First-principles data

Compound; Symmetry; Case; Method; Remark; Result
the gas-phase dissociative ionization e⁻ + CrCp → Cr⁺ + Cp + 2 e⁻; -; -; CCSD(T)//ωB97X-D3(BJ); not checked against measurements; thermochemical threshold energy at 0 K 9.41 eV
α-cristobalite SiO2(101) with single silanols (one OH per surface Si) at 4.9 per nm²; -; "reaction O-Hf(C5H5)(NMe2)(OH)* + H2O → O-Hf(C5H5)(OH)2* + HNMe2 (co-reactant's ligand exchange; following O-H* + HfCp(NMe2)3 → O-Hf(C5H5)(NMe2)2* + HNMe2 and then O-Hf(C5H5)(NMe2)2* + H2O → O-Hf(C5H5)(NMe2)(OH)* + HNMe2; the grafted Hf is bonded to one O of the surface), 1.63 nm² surface cell"; r2SCAN+rVV10; not checked against measurements; "adsorption energy before reaction (negative if bound) -0.77 eV; reaction energy (from the separated reactants to the separated products) -0.58 eV; reaction energy (from the separated reactants to the adsorbed products, before desorption) -1.42 eV; desorption energy of the gaseous product 0.84 eV"
4H-SiC; -; zinc at an interstitial site, in the lowest-lying minimum on its diffusion path; r²SCAN; "a rival form or path lies close; not checked against measurements"; "lowest principal value of the elastic dipole (positive if it expands the crystal) (charge 0) 17.1 eV; middle principal value of the elastic dipole (positive if it expands the crystal) (charge 0) 18.8 eV; highest principal value of the elastic dipole (positive if it expands the crystal) (charge 0) 29.2 eV"
Mo(110) with 3.6 Br/nm² on the terrace; -; etch step *MoBr2 + *Br → MoBr3(g) (the Mo is an adatom, and takes Br from the terrace), 1.12 nm² surface cell; RPBE//r2SCAN+rVV10; "not checked against measurements; a higher saddle may lie on the way; a lower path may exist; other bonds change too; the open-shell product is less sure"; overall barrier (largest rise from any state to a later one, desorption included) 4.30 eV
the reaction CHC* → CH* + C* on Rh(111); -; -; r2SCAN+rVV10//rev-vdW-DF2; "the same calculation in rev-vdW-DF2 missed its lab check; the slab's lower magnetic state isn't used"; activation barrier from the adsorbed reactant 0.85 eV
cubic AlIr; Pm-3m, #221; Ir-Al divacancy; PBEsol; "not checked against measurements; pairs of vacancies form at almost no cost in this crystal"; binding energy (positive if they attract) (Al vacancy and Ir vacancy) -0.42 eV
Ir; Fm-3m; Ca on Ir's site at the coherent twin boundary on (111); RPBE on r2SCAN geometries; "not checked against measurements; the reference site may not be converged"; "segregation energy (on the site nearest the fault plane, negative if bound) -0.141 eV; segregation energy (on the lowest site near the fault, negative if bound) -0.138 eV"
rutile SnO2; P42/mnm; Rh on Sn's site; DD-RSH-CAM; -; "zero phonon line (electron capture at charge +1) 2.61 eV; relaxation energy (electron capture at charge +1) 0.72 eV; mean phonon energy (electron capture at charge +1) 81 meV; lower bound on the Huang Rhys factor (electron capture at charge +1) 8.9; classical barrier to nonradiative capture (electron capture at charge +1) 1.24 eV; emission peak if radiative (electron capture at charge +1) 1.89 eV"
clean tungsten (110) surface; -; "reaction Hf(NMe2)4 → C8H23HfN4* + H* (by C-H scission; Hf(NMe2)4 = tetrakis(dimethylamido)hafnium) at a full inhibitor layer of C6H6 (bound by C6H6 → C6H5* + ½ H2; 2.7 per nm²), cell footprint 1.48 nm², gas pressure set to 10 Pa"; transition-state theory on rev-vdW-DF2//r2SCAN+rVV10; "not checked against measurements; with estimated vibrations"; "Arrhenius activation energy of the reaction from the adsorbed state (250 °C) 1.34 eV; log10 of the rate constant of the reaction from the adsorbed state in s⁻¹ (250 °C) -4.4; log10 of the reaction probability per collision (250 °C) -16.9"
system of two uncharged Si atoms in free space; -; minimum-energy electronic state among those found; scalar-relativistic r2SCAN; -; "highest occupied orbital energy (0.9 Å apart) -7.22 eV; highest occupied orbital energy (1 Å apart) -7.24 eV; highest occupied orbital energy (1.1 Å apart) -7.31 eV; highest occupied orbital energy (1.2 Å apart) -7.43 eV; highest occupied orbital energy (1.3 Å apart) -7.05 eV; highest occupied orbital energy (1.4 Å apart) -6.70 eV"
an N dangling bond (backed by two Si) near the interface of SiO2 on Si3N4; -; 3.7 Å into the amorphous Si3N4 from interface 2; HISS; "one site in one model; the same calculation in HSE06 missed its lab check"; transition level above valence band of amorphous Si3N4 (0/-1) 1.63 eV
an adlayer of CH3O on Ni/Si-terminated NiSi(111); -; 1.16 nm² cell; optB88-vdW//rev-vdW-DF2; "not checked against measurements; may be far too high, as forms that rebuild the surface were set aside"; mean formation energy per adsorbate (10.4 per nm², against CH4(g), H2O(g) and H2(g)) 0.31 eV
CH3CH(CH3)OH coadsorbed with EtCp on Ru(0001) (EtCp preadsorbed at 1.9 nm⁻²); -; surface cell area 1.59 nm²; rev-vdW-DF2; this method missed its lab check on clean surfaces; adsorption energy (negative if bound) -0.78 eV
dissociative attachment process e + NbCl3 → Cl⁻ + NbCl2 in the gas phase; -; -; CCSD(T)//ωB97X-D3(BJ); not checked against measurements; thermochemical threshold energy at 0 K 0.73 eV
RP-type layered perovskite Ba3Zr2O7; -; (001) film at +2% biaxial strain, space group Cmcm, the ideal Ruddlesden-Popper cell's axes a ≤ b, single domain at 0 K and fixed strain; LDA; "not checked against measurements; its symmetry isn't settled"; "lowest principal static permittivity 21.5; middle principal static permittivity 56.4; highest principal static permittivity 178"
clean Ge(001)-2×1, strained by −3.0% in its plane; -; reaction SiH2Cl2(g) → SiHCl2* + H* (dissociative adsorption) at the two atoms of one dimer (bare Ge and bare Ge), 2.41 nm² cell; r2SCAN+rVV10; -; "length of the new Si-Ge bond in the product 2.37 Å; length of the new H-Ge bond in the product 1.54 Å"
the gas-phase dissociation RhCp(C2H4)⁺ → RhCp⁺ + C2H4; -; -; ωB97M-V//ωB97X-D3(BJ); not checked against measurements; dissociation energy at 0 K 1.63 eV
Cu(111) with 4.6 Br per nm² on its terrace; -; etch step *CuBr + *Br → CuBr2(g) (the Cu is an adatom, and takes Br from the terrace), 0.88 nm² cell; rev-vdW-DF2//r2SCAN+rVV10; "not checked against measurements; its electronic state is in doubt; the open-shell product is less sure"; "reaction energy (to the separated products) 2.53 eV; desorption energy of the gaseous product 2.89 eV; desorption energy of the gaseous product (from its lowest adsorbed form found) 3.05 eV"
Fm3̄m GaN with oxygen on 12.5% of its anion sites and charge-compensating vacancies on 4.17% of its cation sites; -; fully relaxed Ga46N42O6 supercell; r2SCAN+rVV10; not checked against measurements; lattice constant a 4.216 Å
amorphous gallium-zinc oxide (1:5 Ga:Zn); -; Ga atom (bonded to 4 O at 1.83 to 1.90 Å), no defects, quench #1; r2SCAN with semicore states; "such values missed their lab check; a learned potential made the glass"; quadrupole coupling C_Q of ⁷¹Ga 24.7 MHz
reaction AlCl3(NH3)(g) + e⁻ → AlCl2(NH3)⁺(g) + Cl⁻(g) + e⁻; -; -; PBE0-D3(BJ)//ωB97X-D3(BJ); not checked against measurements; thermochemical threshold energy at 0 K 7.91 eV
amorphous oxide with a metal composition of In:Ga:Zn = 3:1:1; -; In atom (bonded to 5 O at 2.09 to 2.24 Å), no defects, quench #2; r²SCAN; "such values missed their lab check, which had only other elements; a learned potential made the glass"; "quadrupole coupling C_Q of ¹¹⁵In 265 MHz; field-gradient asymmetry η 0.60"
Zn-doped wurtzite BeO with Zn on 50% of cation sites; -; cell and ions relaxed to zero stress, one Be24Zn24O48 SQS cell, single ferroelectric domain; r2SCAN+rVV10; not checked against measurements; "piezoelectric constant d33 6.0 pm/V; piezoelectric constant d31 -2.8 pm/V; piezoelectric constant d15 -4.3 pm/V; piezoelectric constant d33,f of a clamped film (along c) 3.83 pm/V"
scission of surface-bound CCCC into surface-bound CCC and a carbon adatom on the Si termination of NbSi2(10-12); -; -; harmonic transition-state theory on r2SCAN+rVV10//rev-vdW-DF2; "the same calculation in rev-vdW-DF2 missed its lab check on barriers; the surface itself rearranges"; "log10 of the forward rate constant in s⁻¹ (200 °C) -3.5; log10 of the forward rate constant in s⁻¹ (300 °C) -0.5; log10 of the forward rate constant in s⁻¹ (400 °C) 1.6"